crystal & space group & case & method & remark & result \\
\hline
amorphous multicomponent oxide with In, Ga and Zn cations in a mole ratio of 2:3:1 & - & O atom (bonded to 2 In and 1 Ga; to 2 In, 1 Ga and 1 Zn without the defect; 3.06 Å from the defect) at an O vacancy (charge +2; the missing O was bonded to 1 In and 2 Ga; nearest metals Ga at 2.2 Å, In at 2.2 Å, Ga at 2.8 Å, Zn at 3.0 Å and In at 3.1 Å) & r²SCAN & not checked against measurements; a learned potential made the glass; without the cell's charged background, about 0.2 eV higher per unit of positive charge; with the core hole its sign may differ & O 1s binding energy shift in the initial-state approximation, relative to the O mean in the pristine film -0.39 eV; O 1s binding energy shift without final-state effects, relative to the same atom in the absence of the defect -0.23 eV \\
monoclinic HfO2 & No. 14 & niobium replacing hafnium adjacent to fluorine replacing oxygen, charge +1, spin 1/2, on the O site with 3 Hf at a mean 2.08 Å, about C1 symmetry, nucleus: Hf with 7 O at 2.04 to 2.25 Å, 3.37 Å from the atom with the most spin & PBEsol on HSE06 geometries & hardly checked against measurements for such a metal; the isotropic part lacks core polarization & ¹⁷⁷Hf Fermi contact hyperfine interaction 23.1 MHz; ¹⁷⁷Hf anisotropic hyperfine parameter b (A∥ = a + 2b) 0.60 MHz \\
indium zinc oxide (amorphous, 5 In per 1 Zn) & - & O atom (bonded to 4 In; 3.06 Å from the defect) at interstitial H (charge -1; as H on metal; nearest metals In at 1.8 Å, In at 2.3 Å, In at 2.4 Å, In at 3.6 Å and In at 3.7 Å) & HSE06 on r²SCAN geometries & such values missed their lab check; a learned potential made the glass; usually not the lowest form at this charge; includes a lasting rearrangement of the glass & ¹⁷O quadrupole coupling constant (C_Q) 2.29 MHz \\
ZnMgO2 & No. 26 & lanthanum replacing zinc, ordered phase of the alloy & DD-RSH-CAM & a further charge may be stable; this method missed its lab check & most positive stable charge 1 e; lowest stable defect charge state 0.00 e \\